Calculated properties

Task: estimate the PBE+rVV10L result for the delta-WN(11-20) surface (14.3 Å film).
Answer: E_vac − EF 4.59 eV
Measurements on WN (phase not stated) find a work function of 5 eV.